cubic MgCo2Sn (space group Fm-3m) / r2SCAN / largest atom-resolved magnetic moment 1.21 Bohr magnetons / volume magnetization μ0M 0.00 T / abs((N_↑ − N_↓)/(N_↑ + N_↓)) at EF 0.00 % / ferromagnetic stabilization energy relative to the lowest competing magnetic order -73 meV per magnetic atom
TiNbCrMnNi (space group P4/mmm) / r2SCAN / formation energy per atom -0.1 eV per atom
breithauptite (NiSb) / r2SCAN / shear modulus G 59 GPa / Young's modulus 153 GPa
monoclinic Hf3Te5 (space group C2/m) / r²SCAN+rVV10 / formation energy per atom -0.9 eV per atom